cubic inverse perovskite Ba3SnN | PBEsol | DOS within ~0.4 eV of EF: 1.107 states/eV per atom
TaV3CrRh [Pm] | r2SCAN | DOS within ~0.4 eV of EF: 0.689 states/eV per atom | alloy formation enthalpy from the Cmmm parent compounds V4CrRh and Ta4CrRh: 30.82 meV/atom
Pd2AuAl [P4/mmm], cadmium substitutional on palladium, substituted fraction x = 1/16 | mBEEF | DOS within ~0.4 eV of EF: 0.314 states/eV per atom
Fe4Co7Pt3 [P4mm], molybdenum substitutional on iron (site 3 of 4), doped with 12.5% molybdenum | r2SCAN | DOS within ~0.4 eV of EF: 0.643 states/eV per atom | spin polarization ratio near the Fermi energy: -37.74 % | net spin magnetization integrated over the cell: 47.52 μB | maximum local spin moment: 2.887 μB
Ca3ZrPd4 [P4/mmm] | PBEsol | DOS within ~0.4 eV of EF: 0.494 states/eV per atom
TiIr2Al8 [Immm], Pb substituting for Al (next to 7 Al, 3 Ir and 1 Ti), 6.25% Pb | PBEsol (remark: doubtful: the average over energy may be far from the value at the Fermi level itself, and can even change the other way) | DOS within ~0.4 eV of EF: 0.264 states/eV per atom
CuGePS [R3m], tin substitutional on germanium, substituted fraction x = 1/13 | rev-vdW-DF2 | DOS within ~0.4 eV of EF: 0.146 states/eV per atom
Ta3Si5C8 [Pm], Ga substituting for Si (site 4 of 5), 1 in 10 | HSE06 | DOS within ~0.4 eV of EF: 0.283 states/eV per atom
CaTaPd6 [P4/mmm] | r2SCAN (remark: doubtful) | DOS within ~0.4 eV of EF: 0.247 states/eV per atom
K2NaCdF6 [I4/m], neutral fluorine vacancy (4-fold site), calculated in a cell of 30 atoms | PBEsol (remark: doubtful: the average over energy may be far from the value at the Fermi level itself, and can even change the other way) | DOS within ~0.4 eV of EF: 0.499 states/eV per atom
NaCl-type indium(III) phosphide, gold substitutional on indium, substituted fraction x = 1/27 | r2SCAN (remark: doubtful) | DOS within ~0.4 eV of EF: 0.383 states/eV per atom
Pt5SnP [P4/mmm] | rev-vdW-DF2 | DOS within ~0.4 eV of EF: 0.373 states/eV per atom
Ba2IrCu [R3m], neutral copper vacancy, calculated in a cell of 28 atoms | HSE06 | DOS within ~0.4 eV of EF: 0.504 states/eV per atom
Nb4W2Mo3 [P-3m1], hafnium substitutional on niobium (14-fold site), substituted fraction x = 1/16 | v2-sregTM (remark: doubtful: the average over energy may be far from the value at the Fermi level itself, and can even change the other way) | DOS within ~0.4 eV of EF: 0.638 states/eV per atom
Y2ScTi3Pt3 [Amm2] | rev-vdW-DF2 | DOS within ~0.4 eV of EF: 1.046 states/eV per atom
γ′-TaCo3, antimony substitutional on tantalum, doped with 12.5% antimony | r2SCAN | DOS within ~0.4 eV of EF: 0.843 states/eV per atom
Ru3Co3Ni2Al4 [P2/m] | r2SCAN | DOS within ~0.4 eV of EF: 0.833 states/eV per atom | spin polarization ratio near the Fermi energy: -19.15 % | maximum local spin moment: 1.478 μB
ScTeSe [Cmcm], phosphorus substitutional on tellurium, doped with 25% phosphorus | HSE06 | DOS within ~0.4 eV of EF: 0.112 states/eV per atom
Cu11Al [P-62m], palladium substitutional on copper (site 4 of 4), substituted fraction x = 1/33 | r²SCAN+SOC (remark: doubtful) | DOS within ~0.4 eV of EF: 0.285 states/eV per atom
copper(II) oxide [P42/mmc], germanium substitutional on oxygen, doped with 25% germanium | HISS | DOS within ~0.4 eV of EF: 0.004 states/eV per atom
Ti9In3O2 [P-3m1], niobium substitutional on titanium (13-fold site), substituted fraction x = 1/18 | vdW-DF-C09 | DOS within ~0.4 eV of EF: 0.963 states/eV per atom
HfPtNi4 [F-43m], neutral nickel vacancy, calculated in a cell of 24 atoms | r2SCAN | DOS within ~0.4 eV of EF: 1.057 states/eV per atom
La2MnRh4Ge3 [P-4m2] | HSE06 (remark: not the ground state) | DOS within ~0.4 eV of EF: 0.432 states/eV per atom | spin polarization ratio near the Fermi energy: -0.51 % | maximum local spin moment: 4.265 μB
TaCo8 [I4/mmm], neutral Co vacancy (next to 10 Co and 2 Ta), 27-atom cell | r²SCAN+rVV10 | DOS within ~0.4 eV of EF: 0.816 states/eV per atom | spin polarization ratio near the Fermi energy: -57.50 % | net spin magnetization integrated over the cell: 34.31 μB | maximum local spin moment: 1.763 μB
HfTiV2O8 [Imm2], neutral oxygen vacancy (site 4 of 4), calculated in a cell of 36 atoms | r2SCAN | DOS within ~0.4 eV of EF: 0.210 states/eV per atom | spin polarization ratio near the Fermi energy: 99.99 % | net spin magnetization integrated over the cell: 8 μB | maximum local spin moment: 1.267 μB
HfCu8In3 [Cm], zinc substitutional on indium (next to 12 Cu, 3 Hf and 1 In), substituted fraction x = 1/9 | optPBE-vdW | DOS within ~0.4 eV of EF: 0.256 states/eV per atom
La2Pd4Sn3Ge [C222], Mg substituting for Sn (4-fold site), 1 in 9 | r²SCAN+D3(BJ) | DOS within ~0.4 eV of EF: 0.535 states/eV per atom
MnCoP6 [C2/m], neutral manganese vacancy, calculated in a cell of 32 atoms | LDA | DOS within ~0.4 eV of EF: 0.462 states/eV per atom | spin polarization ratio near the Fermi energy: -42.82 % | net spin magnetization integrated over the cell: 4.837 μB | maximum local spin moment: 1.828 μB
MgLaPdSi2 [I-4m2], neutral hydrogen at an interstitial site, calculated in a cell of 25 atoms | r2SCAN | DOS within ~0.4 eV of EF: 0.236 states/eV per atom
ReGa3 [P42/mnm] | r2SCAN | DOS within ~0.4 eV of EF: 0.477 states/eV per atom
FeCoHfSi2 [I-4m2], gallium substitutional on cobalt, substituted fraction x = 1/5 | r2SCAN | DOS within ~0.4 eV of EF: 0.516 states/eV per atom
YRh2Sn [I4/mmm], gallium substitutional on tin, substituted fraction x = 1/8 | PBEsol | DOS within ~0.4 eV of EF: 0.401 states/eV per atom